DFT results

NbV2Ru3 in P4/mmm by r²SCAN → mean Bader basin volume V_Bader of Nb 14.7 Å^3, mean Bader basin volume V_Bader of V 8.9 Å^3, mean Bader basin volume V_Bader of Ru 17.6 Å^3
gadolinium molybdate (Gd2Mo3O12) in Pba2, gadolinium-155 Mössbauer spectra by r²SCAN → average isomer shift relative to the SmPd3 source 0.57 mm/s
SrMoON2 in P2_1/c by HSE06 → computed direct band gap 1.49 eV, computed fundamental gap including spin–orbit effects 1.48 eV
NiCr11S16 in C2/m by r²SCAN → cell volume per atom 16.6 Å^3/atom
VNiCuZn in P4mm by r²SCAN → largest sphere-integrated spin magnetic moment 1.02 μB
MnOF in R-3m by r2SCAN+U → electron band mass 0.89 m0
LaRu2PN in Cmcm by r²SCAN → average Bader charge of La 1.67 e, average Bader charge of Ru 0.12 e, average Bader charge of P -0.55 e, average Bader charge of N -1.36 e
Ce2MnO2S2 in C2/m by r²SCAN → largest sphere-integrated spin magnetic moment 3.90 μB
Y2RuCuC in P4/mmm by r²SCAN → number of 4d electrons per yttrium atom in filled states 2.0, E_F-referenced center of mass of the occupied Y 4d partial DOS -2.11 eV, number of 4d electrons per ruthenium atom in filled states 7.2, E_F-referenced center of mass of the occupied Ru 4d partial DOS -2.37 eV, number of 3d electrons per copper atom in filled states 9.7, E_F-referenced center of mass of the occupied Cu 3d partial DOS -2.57 eV
Sc6IrGa3 in P2_1/m by r²SCAN → 3d-projected local density of states at the Fermi level per eV per scandium atom 0.62, 5d-projected local density of states at the Fermi level per eV per iridium atom 0.22, 4s-projected local density of states at the Fermi level per eV per gallium atom 0.027, 4p-projected local density of states at the Fermi level per eV per gallium atom 0.22
CaMgTi2O6 in R3 by r²SCAN → second-order elastic constant C15 16.9 GPa
KSr2LaSe4 in P2/m by r2SCAN with spin–orbit coupling → SO split-off energy 0.33 eV, hole-band spin splitting 0.00 meV, spin-splitting parameter α of the valence band 0.00 eV Å, conduction-band spin splitting 0.00 meV, conduction-band spin-splitting constant α 0.00 eV Å
Ni4Zn5 in I4/mmm by r²SCAN → density of states at the Fermi energy 0.52 per eV per atom
Cs3AgCd2Br8 in P-3m1 by HSE06 → computed direct band gap 3.29 eV, computed fundamental gap including spin–orbit effects 3.17 eV
Ca3Zn6Sn5 in Pmmn by r²SCAN → D(E_F) with spin-orbit interaction 0.29 per eV per atom
TiTcBe4 in F-43m by r²SCAN → 3d-projected local density of states at the Fermi level per eV per titanium atom 0.68, 4d-projected local density of states at the Fermi level per eV per technetium atom 1.56
Y5MgSe6 in C2/m by r²SCAN → imaginary part of the interband dielectric function at 0.5 eV 87, imaginary part of the interband dielectric function at 0.75 eV 50, imaginary part of the interband dielectric function at 1 eV 18, imaginary part of the interband dielectric function at 1.25 eV 10, imaginary part of the interband dielectric function at 1.5 eV 6.0, imaginary part of the interband dielectric function at 2 eV 2.6
SrCa3Rh in Pm-3m by r²SCAN → μ_Sr 0.15 μB, μ_Rh 0.16 μB
CoIr2 in I4/mmm by r²SCAN → 3d-projected local density of states at the Fermi level per eV per cobalt atom 0.97, 5d-projected local density of states at the Fermi level per eV per iridium atom 0.90
Ga4AsP3 in P-43m by r²SCAN → density-of-states mass of conduction electrons 0.35 m0, effective density of states at the conduction band edge at room temperature 5.1e+18 per cm³, energy offset of the second conduction band from the first 0.30 eV, effective hole mass 0.40 m0, hole density-of-states effective mass 1.3 m0, effective density of states at the valence band edge at room temperature 3.9e+19 per cm³
K2CdBe2S4 in C2/m by r²SCAN → V_zz at the K nucleus -1.21 ×10²¹ V/m², EFG asymmetry (K) 0.57, magnitude of the K quadrupole coupling constant 1.77 MHz, highest nuclear quadrupole resonance frequency of potassium 0.930 MHz, V_zz at the Cd nucleus 18.8 ×10²¹ V/m², EFG asymmetry (Cd) 0.05
CaZnGe2O6 in C2/c by r²SCAN → [10−1] hole mass 2.2 m0, hole effective mass along b 15 m0, hole effective mass at 23° from the normal to the ab plane 21 m0
Mg4Pd15Sb in P4/mmm by r²SCAN → 4d-projected local density of states at the Fermi level per eV per palladium atom 0.84, 5s-projected local density of states at the Fermi level per eV per antimony atom 0.040, 5p-projected local density of states at the Fermi level per eV per antimony atom 0.32
Zr2BiAs in R3m by r²SCAN → number of 4s electrons per arsenic atom in filled states 1.5, E_F-referenced center of mass of the occupied As 4s partial DOS -12.04 eV, number of 4p electrons per arsenic atom in filled states 3.7, E_F-referenced center of mass of the occupied As 4p partial DOS -4.19 eV
YZrFe2Ge2C in Cm by r²SCAN (remark: metallic, and in good metals electrons carry most of the heat) → K/μ 1.66, longitudinal wave speed c_L 5.87 km s⁻¹, transverse wave speed c_T 3.40 km s⁻¹, average acoustic velocity 3.77 km s⁻¹, T_Debye 449 K, minimum phonon thermal conductivity 1.1 W m-1 K-1
BaSrZr2O6 in Cmmm by r²SCAN → K/μ 1.64, longitudinal wave speed c_L 7.02 km s⁻¹, transverse wave speed c_T 4.07 km s⁻¹, average acoustic velocity 4.52 km s⁻¹, T_Debye 552 K, minimum phonon thermal conductivity 1.4 W m-1 K-1
DyErO2Br2 in P4mm by HSE06 (remark: 4f levels left out) → computed direct band gap 5.56 eV
Hg2Zn2O2(SO4)2·H2O in Pbcm by r²SCAN → m*_h,a 4.9 m0, hole eff. mass (c direction) 6.6 m0, hole effective mass along b 10 m0
Zr3Ru3Ge2Si in P-62m by r²SCAN → 4d-projected local density of states at the Fermi level per eV per zirconium atom 0.49, 4d-projected local density of states at the Fermi level per eV per ruthenium atom 0.52, 4s-projected local density of states at the Fermi level per eV per germanium atom 0.009, 4p-projected local density of states at the Fermi level per eV per germanium atom 0.17, 3p-projected local density of states at the Fermi level per eV per silicon atom 0.21
BiCuO2 in R-3m by r2SCAN shifted to the HSE06 gap with spin–orbit coupling → index of refraction at 589 nm for light polarized perpendicular to the c-axis 2.64, refractive index for 589 nm light polarised parallel to the c-axis 2.43
Ca4AsTe2Cl in P2/m by r2SCAN+rVV10 → number of 4s electrons per arsenic atom in filled states 1.8, occupied As 4s band center relative to the valence band maximum -9.22 eV, number of 4p electrons per arsenic atom in filled states 5.0, occupied As 4p band center relative to the valence band maximum -1.00 eV, number of 5s electrons per tellurium atom in filled states 1.8, occupied Te 5s band center relative to the valence band maximum -10.70 eV
C4H14N2O6P2Zn2 in P2_1/c by r2SCAN+rVV10 → V_zz at the N nucleus -5.31 ×10²¹ V/m², EFG asymmetry (N) 0.45, magnitude of the N quadrupole coupling constant 2.62 MHz, highest nuclear quadrupole resonance frequency of nitrogen 2.26 MHz, V_zz at the Zn nucleus -3.82 ×10²¹ V/m², EFG asymmetry (Zn) 0.77